First-principles data

formula & space group & method & energy of mixing ΔE$_{mix}$ (reference states: SrInSn and SrAlSn, both in space group P63/mmc) [meV/atom] \\
\hline
Sr$_2$AlInSn$_2$ & P6$_3$mc & PBEsol & 7.837 \\